formula  system  method  remark  energy of the most energetic F recoil in the target [eV]
fluorinated m-HfO₂(-111) (18.3 F/nm²)  one impact of a neutral 50 eV Ne atom, θ_i = 0°, b = 1.14 Å from F at +1.0 Å and 1.30 Å from Hf at −0.5 Å relative to the top, T_slab = 0 K  r2SCAN molecular dynamics  one trajectory, not a mean  7.31